First-principles data

Within GGA-PBEsol, the sodium silver gold fluoride Na3AgAu2F6 (space group C2/m, monoclinic) is found to have a ρ of 6.354 g cm⁻³, an average nearest-neighbour interatomic distance of 2.073 Å, an a of 5.638 Å, a b-axis lattice constant of 9.733 Å, a c-axis lattice parameter of 6.787 Å and a lattice parameter β (conventional cell) of 106.1 degrees.
Within r2SCAN+D3(BJ), Zr2VSe3S3 (space group P1, triclinic) is found to have a ρ of 4.632 g cm⁻³, an average nearest-neighbour interatomic distance of 2.472 Å, an a of 5.973 Å, a b-axis lattice constant of 6.246 Å, a c-axis lattice parameter of 6.264 Å and an average distance between S and its 3 nearest neighbours of 2.502 Å.
Mo2Ti3Mn intermetallic (space group R-3m, rhombohedral) was studied in r²SCAN, where its ρ equals 7.115 g cm⁻³, its average nearest-neighbour interatomic distance equals 2.509 Å, its a equals 5.300 Å, its c-axis lattice parameter equals 11.24 Å and its average of the 16 shortest interatomic distances from the Mo site equals 3.006 Å.
Within r²SCAN, rhombohedral nickel(III) fluoride (space group R-3c, rhombohedral) is found to have a ρ of 4.511 g cm⁻³, an average nearest-neighbour interatomic distance of 1.858 Å, an a of 4.786 Å, a c-axis lattice parameter of 12.88 Å and an average distance between Ni and its 6 nearest neighbours of 1.858 Å.
Ba2Sr2AsSbCl2 (space group P2/m) was studied in HSE, where its ρ equals 4.067 g cm⁻³, its average nearest-neighbour interatomic distance equals 3.224 Å, its a equals 7.926 Å, its b-axis lattice constant equals 4.761 Å, its c-axis lattice parameter equals 8.213 Å and its lattice parameter β (conventional cell) equals 109.1 degrees.
Within r²SCAN, the gold chromium oxide Au2CrO2 (space group P-3m1, trigonal) is found to have a ρ of 12.14 g cm⁻³, an average nearest-neighbour interatomic distance of 2.082 Å, an a of 2.926 Å, a c-axis lattice parameter of 8.818 Å and an average distance from the Au site to its first coordination shell of 2.266 Å.
HfZrPb intermetallic (space group P4/nmm, tetragonal) was studied in r²SCAN, where its ρ equals 11.25 g cm⁻³, its average nearest-neighbour interatomic distance equals 2.985 Å, its a equals 4.192 Å, its c-axis lattice parameter equals 8.010 Å and its average of the 9 shortest interatomic distances from the Pb site equals 3.036 Å.
Within r²SCAN, the silver manganese selenide AgMnSe2 (space group I-42d, tetragonal) (remark: not the ground state) is found to have a ρ of 5.317 g cm⁻³, an average nearest-neighbour interatomic distance of 2.502 Å, an a of 5.754 Å, a c-axis lattice parameter of 12.10 Å and an average of the 4 shortest interatomic distances from the Mn site of 2.467 Å.
Pd6HfSn intermetallic (space group Fm-3m, cubic) was studied in r²SCAN, where its ρ equals 12.22 g cm⁻³, its average nearest-neighbour interatomic distance equals 2.822 Å, its a equals 7.981 Å, its average distance between Sn and its 12 nearest neighbours equals 2.822 Å and its average distance between Hf and its 12 nearest neighbours equals 2.822 Å.
Y2ZnGeO6 (space group R-3) was studied in HSE, where its ρ equals 6.116 g cm⁻³, its average nearest-neighbour interatomic distance equals 1.971 Å, its a equals 5.469 Å, its c-axis lattice parameter equals 12.95 Å and its average of the 3 shortest interatomic distances from the Y site equals 2.214 Å.
YCo2NiB (space group P4/mmm) was studied in r²SCAN, where its ρ equals 7.527 g cm⁻³, its average nearest-neighbour interatomic distance equals 2.130 Å, its a equals 3.937 Å, its c-axis lattice parameter equals 3.933 Å and its average of the 2 shortest interatomic distances from the Co site equals 1.968 Å.
SbSeO (space group I4/mmm, tetragonal) was studied in r²SCAN, where its ρ equals 6.241 g cm⁻³, its average nearest-neighbour interatomic distance equals 2.308 Å, its a equals 3.880 Å, its c-axis lattice parameter equals 15.32 Å and its average distance from the Se site to its first coordination shell equals 2.342 Å.
InAuSTe (space group Cc, monoclinic) was studied in HSE, where its ρ equals 6.385 g cm⁻³, its average nearest-neighbour interatomic distance equals 2.429 Å, its a equals 9.270 Å, its b-axis lattice constant equals 9.626 Å, its c-axis lattice parameter equals 6.976 Å and its lattice parameter β (conventional cell) equals 128.0 degrees.
Within r²SCAN, the magnesium platinum palladium silicide MgPtPdSi (space group Pmmm, orthorhombic) is found to have a ρ of 10.15 g cm⁻³, an average nearest-neighbour interatomic distance of 2.643 Å, an a of 3.345 Å, a b-axis lattice constant of 4.091 Å, a c-axis lattice parameter of 4.229 Å and an average of the 12 shortest interatomic distances from the Si site of 2.760 Å.
MgScTi intermetallic (space group P3m1, trigonal) was studied in r²SCAN, where its ρ equals 3.046 g cm⁻³, its average nearest-neighbour interatomic distance equals 3.000 Å, its a equals 3.098 Å, its c-axis lattice parameter equals 7.684 Å and its average of the 12 shortest interatomic distances from the Ti site equals 3.065 Å.
Within r²SCAN, the potassium indium bismuth chloride K2InBiCl6 (space group R3, rhombohedral) is found to have a ρ of 2.999 g cm⁻³, an average nearest-neighbour interatomic distance of 2.846 Å, an a of 7.709 Å, a c-axis lattice parameter of 19.84 Å and an average of the 6 shortest interatomic distances from the K site of 3.185 Å.